Computed values

Crystal, System, Theory, Remark, Result
clean ruthenium (10-10) surface, "reaction Hf(NMe2)4 → C8H23HfN4* + H* (by C-H scission; Hf(NMe2)4 = tetrakis(dimethylamido)hafnium) at a full inhibitor layer of aniline (bound by aniline → C6H6N* + ½ H2; 3.3 per nm²), less one molecule per cell,, 0.92 nm² periodic slab model", optB88-vdW//r²SCAN+rVV10, not checked against measurements; its electronic state is in doubt; r2SCAN+rVV10's magnetism here may be an artefact, "transition-state energy (relative to the separated reactants) -0.55 eV; shift of the transition-state energy by the inhibitor (inhibited less uninhibited surface, each at its best site) 3.26 eV; reaction energy (from the separated reactants to the adsorbed products) -1.17 eV"
bare W(110), "reaction HfCl4 → HfCl3* + Cl* at a full inhibitor layer of (tert-butyl)(dimethylamino)dimethylsilane (bound by SiMe2(tBu)(NMe2) → SiC8H20N* + ½ H2; 2.0 per nm²), 1.48 nm² cell", r²SCAN+rVV10, "not checked against measurements; the inhibitors move aside, over an unknown barrier", reaction energy (from the separated reactants to the adsorbed products) -1.22 eV
bare TiN(100), "reaction RuO4 → RuO4* (between the inhibitors) at a full inhibitor layer of 1-hexyne (bound by BuCCH → C6H9* + ½ H2; 5.6 per nm²), 1.78 nm² cell", r²SCAN+rVV10, "not checked against measurements; its electronic state is in doubt; the adsorbed precursor is ionized, so this holds only at about one per cell; the inhibitors move aside, over an unknown barrier; the top may be a constrained point on the way into the layer", activation barrier (from the adsorbed state) 0.13 eV
amorphous SiO2 surface bearing 4.1 OH groups per nm², "reaction C10H23Si* + H2 → C10H24Si + H* at a full inhibitor layer of (dimethylamino)dimethyl(octyl)silane (bound by SiMe2(nOct)(NMe2) + H* → SiC10H23* + C2H7N; 2.8 per nm²), surface cell area 1.45 nm², p = 10 Pa", transition-state theory on rev-vdW-DF2//r²SCAN+rVV10, r2SCAN+rVV10 missed its lab check on layers' densities and losses; crowded by its periodic images; one patch of a glass that a learned potential made; the reference surface relaxed to a lower form; the slab has a lower form, "log10 of the net rate per site in s⁻¹, ignoring competing reactions (150 °C) -26.0; log10 of the net rate per site in s⁻¹, ignoring competing reactions (250 °C) -20.5; log10 of the net rate per site in s⁻¹, ignoring competing reactions (350 °C) -16.8; log10 of the net rate per site in s⁻¹, ignoring competing reactions (450 °C) -14.2"
hydroxylated wurtzite ZnO(0001) (5.6 bridging OH/nm²), "MoO2Cl2 adsorbed on a full inhibitor layer of butanethiol (bound by BuSH + OH* → C4H9S* + H2O; 5.5 per nm²), 1.44 nm² periodic slab model", HSE06-D3(BJ)//r²SCAN+rVV10, not checked against measurements; the polar slab has an unscreened field, molecular adsorption energy (negative if bound) -0.37 eV
clean copper (111) surface, "reaction [C4H9S]* + SiH3(NSi2H6) → NSi2H6* + [C4H9S]SiH3 at a full inhibitor layer of butanethiol (bound by BuSH → C4H9S* + ½ H2; 6.1 per nm²), less one molecule per cell,, 1.48 nm² periodic slab model", r²SCAN+rVV10, not checked against measurements; other bonds change too, reaction energy (from the separated reactants to the separated products) 1.86 eV
"GaN(0001), with OH on three in four of the top Ga atoms and H2O on the rest", "reaction O-H* + Ru(EtCp)2 → O-Ru(EtCp)* + EtCpH (Ru(EtCp)2 = bis(ethylcyclopentadienyl)ruthenium), 1.05 nm² cell", r²SCAN+rVV10, the polar slab has an unscreened field; the slab has a lower form, zero-point correction to the transition-state energy (relative to the separated reactants) 0.04 eV
amorphous HfO2 surface bearing 6.7 OH groups per nm², "tetrakis(dimethylamido)hafnium adsorbed on a full inhibitor layer of HCOOH (bound by HCOOH + OH* → CHO2* + H2O; 6.7 per nm²), less one molecule per cell,, surface cell area 1.19 nm², p = 10 Pa", transition-state theory on ωB97M-V//r²SCAN+rVV10, not checked against measurements; one patch of a glass that a learned potential made; with estimated vibrations, "log10 of the equilibrium fractional coverage by the intact molecule, ignoring reactions (250 °C) -7.6"
a-Si3N4 with an areal density of 4.3 per nm² for NH2 and 4.3 per nm² for NH, "H2O adsorbed on a full inhibitor layer of 1,2,4-triazole (bound by triazole + NH2* → C2H2N3* + NH3; 3.4 per nm²), 1.16 nm² periodic slab model", transition-state theory on HSE06-D3(BJ)//r²SCAN+rVV10, r2SCAN+rVV10 missed its lab check on layers' densities and losses; one patch of a glass that a learned potential made; the slab has a lower form, Arrhenius activation energy of molecular desorption (250 °C) 0.57 eV; log10 of the rate constant of molecular desorption in s⁻¹ (150 °C) 9.7; log10 of the rate constant of molecular desorption in s⁻¹ (250 °C) 11.1; log10 of the rate constant of molecular desorption in s⁻¹ (350 °C) 11.9; log10 of the rate constant of molecular desorption in s⁻¹ (450 °C) 12.5
(0001)-oriented 4H-SiC whose topmost Si atoms each carry one chemisorbed H, "reaction Si-H* + Hf(NEtMe)4 → Si-NEtMe* + HfH(NEtMe)3 (Hf(NEtMe)4 = tetrakis(ethylmethylamido)hafnium), 1.56 nm² periodic slab model", rev-vdW-DF2//r²SCAN+rVV10, not checked against measurements; on the hexagonally stacked one of this polytype's two terraces, reaction energy (from the separated reactants to the separated products) 0.86 eV
OH-terminated a-WO3 (4.1 OH/nm²) as a model for tungsten native oxide, "reaction O-H* + Ru(tmm)(CO)3 → O-Ru(CO)3(tmm·H)* (Ru(tmm)(CO)3 = tricarbonyl(trimethylenemethane)ruthenium) at a full inhibitor layer of 3-hexyne (bound by hexyne + H* → C6H11*; 2.7 per nm²), less one molecule per cell,, surface cell area 1.46 nm², p = 10 Pa", transition-state theory on r²SCAN+rVV10, "not checked against measurements; one patch of a glass that a learned potential made; the product can fall back, so it assumes a further step that takes 1 s; with estimated vibrations", "log10 of the net rate per site in s⁻¹, ignoring competing reactions (150 °C) -13.2; log10 of the net rate per site in s⁻¹, ignoring competing reactions (250 °C) -13.3; log10 of the net rate per site in s⁻¹, ignoring competing reactions (350 °C) -13.4"
clean cobalt (0001) surface, "reaction Mo(PhEt)2 → C16H19Mo* + H* (by C-H scission; Mo(PhEt)2 = bis(ethylbenzene)molybdenum), surface cell area 1.47 nm², p = 10 Pa", transition-state theory on rev-vdW-DF2//r²SCAN+rVV10, this method missed its lab check on sticking probabilities; a higher saddle may lie on the way; a lower path may exist; with estimated vibrations, log10 of the reverse rate constant in s⁻¹ (250 °C) 5.5